First-principles data

Ag2CuAlSn (Fmm2)
functional: MACE-MPA-0 (machine-learned potential)
remark: doubtful: it includes the strain energy of another functional's geometry
ΔH_mix relative to Ag2CuSn2 (I4/mmm) and Ag2CuAl2 (I4/mmm): 64.64 meV/atom